Simulation summary

wurtzite Si0.5Ge0.5, (10-10) surface, H-terminated 6.8 Å slab
functional: PET-MAD-S 1.6 (machine-learned potential)
surface energy relative to the bulk and H2 molecules: 0.275 J/m²

trigonal Co2PtNi9 in P-3m1, trigonal
functional: PET-OMat-S (machine-learned potential)
elastic constant C44: 78.50 GPa
highest zone-centre vibration of the computed cell: 289.6 cm⁻¹
Poisson's ratio (Hill average): 0.298
longitudinal speed of sound in a polycrystal: 5.575 km/s
transverse speed of sound in a polycrystal: 2.989 km/s
elastic Debye temperature: 443.2 K

cubic MgZnAl4O8 in F-43m, cubic, point defect V_{O} (q = 0) (next to 3 Al and 1 Mg), 28-atom simulation cell
functional: PBE+D4
computed widest gap near the Fermi level: 2.564 eV
computed gap between filled and empty levels: 2.564 eV

tetragonal CsPbIBr2 in P4/mmm, tetragonal
functional: HSE06@PBE
computed band gap: 1.88 eV

monoclinic RuIr6 in C2/m, monoclinic, (100) surface, thickness t = 12.7 Å
functional: DFT (PBEsol)
work function: 5.21 eV

monoclinic AgCu2Sn in P21/m, monoclinic, (010) surface, thickness t = 9.0 Å
functional: DFT (PBE)
density of states within about 0.2 eV of the Fermi level: 0.287 states/eV per atom

diamond-cubic Ge in Fd-3m, cubic
functional: vdW-DF-cx
density of states within about 0.4 eV of the Fermi level: 0.040 states/eV per atom

ordered Mo0.5W0.5S2, freestanding sheet
functional: GFN1-xTB (tight binding)
remark: doubtful: the cell and its end members may not have kept one structure
energy of mixing from WS2 and MoS2 as such sheets: -4.229 meV/atom

triclinic MgHgSi2S5O in P1, triclinic
functional: DFT (PBEsol)
volume: 17.3 Å³ per atom

Cd in Fm-3m, (111) surface, 22.7 Å film
functional: DFT (PBEsol)
mean distance to the nearest neighbour: 3.066 Å
distance between the film's outermost nuclei: 20.14 Å
shortest distance between two atoms: 3.054 Å

In3GaO6 in R3, Cl substituting for O (site 2 of 2), 1 in 24
functional: PBE+D3(BJ)
remark: doubtful: it includes the strain energy of another functional's geometry
substitution energy: 2.94 eV

rhombohedral FePt2Ni4 in R-3m, rhombohedral, (11-20) surface, thickness t = 4.0 Å
functional: DFT (PBE)
surface energy: 1.96 J/m²

C54 TiSi2 in Fddd, (001) surface, 10.6 Å film
functional: optB86b-vdW
density of states within about 0.2 eV of the Fermi level: 0.564 states/eV per atom

ZrSi2 in Cmcm, neutral Zr vacancy, 54-atom cell
functional: DFT-LDA
density of states within about 0.4 eV of the Fermi level: 0.224 states/eV per atom

rhombohedral InAlO3 in R3c, rhombohedral, point defect V_{Al} (q = 0), 40-atom simulation cell
functional: DFT (PBE)
net spin moment of the cell: 3 μB
largest spin moment on one atom: 0.315 μB

triclinic Ge2HfSiN4O2 in P1, triclinic
functional: SCAN
remark: doubtful: it includes the strain energy of another functional's geometry
energy of formation: -1.34 eV per atom